Simulation summary

According to r²SCAN+SOC, neutral B in an interstitial position in V6IrAu [Pm-3, cubic] (32 atoms per supercell, pure elements as reference) has a formation energy of 1.74 eV. According to PET-OMat-S (machine-learned potential), a neutral Ru vacancy (next to 8 Ru, 2 Ta and 2 Ti) in TiTaRu6 [P4/mmm] (32-atom cell, from the pure elements) has a formation energy of 1.86 eV. According to r²SCAN+D3(BJ)-ATM+SOC, a neutral S antisite on the Hf site in HfNbPtS6 [P3m1, trigonal] (36 atoms per supercell, pure elements as reference) (remark: doubtful: it includes the strain energy of another functional's geometry) has a formation energy of 7.09 eV. According to r²SCAN, neutral Cu in an interstitial position in Sr2ScO3Cl [P4/nmm, tetragonal] (28 atoms per supercell, pure elements as reference) has a formation energy of 4.32 eV. At the PBEsol level, a neutral missing Al atom (site 2 of 2) in BeAl2Te4 [I-4, tetragonal] (35 atoms per supercell, pure elements as reference) shows a formation energy of 2.42 eV. According to r²SCAN, a neutral Ca vacancy in CaSc2SiN4 [Cmcm] (48-atom cell, from the pure elements) has a formation energy of 6.16 eV. According to PBEsol, a neutral missing Ni atom (site 2 of 4) in TiNi9Si2 [P4/mmm, tetragonal] (48 atoms per supercell, pure elements as reference) has a formation energy of 1.72 eV. According to PBEsol, a neutral missing Y atom in a sheet of YHBrI (36 atoms per supercell, pure elements as reference) has a formation energy of 9.33 eV. According to HSE06, a neutral missing Si atom (site 2 of 3) in La2Pt3GaSi4 [P-4m2, tetragonal] (30 atoms per supercell, pure elements as reference) (remark: doubtful: it includes the strain energy of another functional's geometry) has a formation energy of 2.08 eV. At the r²SCAN level, a neutral Nb antisite on the Ru site in NbRuIr2 [P4/mmm, tetragonal] (32 atoms per supercell, pure elements as reference) shows a formation energy of 0.16 eV. At the HSE06 level, a neutral Ge vacancy (site 7 of 8) in Ti2PtPdGe2 [Pm] (48-atom cell, from the pure elements) (remark: doubtful: it includes the strain energy of another functional's geometry) shows a formation energy of 4.52 eV. According to r²SCAN, a neutral Si antisite on the Sn site (site 3 of 5) in Si7Ge2Sn5 [P1, triclinic] (42 atoms per supercell, pure elements as reference) has a formation energy of -0.03 eV.